First-principles data

r2SCAN+rVV10 run on Ti(NMe2)4 adsorbed on bare GaAs(110), coverage 0.74 per nm², intact finished: shortest adsorbate–surface Ti–As distance = 2.87 angstrom, shortest adsorbate–surface N–Ga distance = 2.08 angstrom, largest change in d(Ti–N) from the free to the adsorbed molecule = 0.230 angstrom, largest change in d(C–N) from the free to the adsorbed molecule = 0.028 angstrom, largest change in d(C–H) from the free to the adsorbed molecule = -0.010 angstrom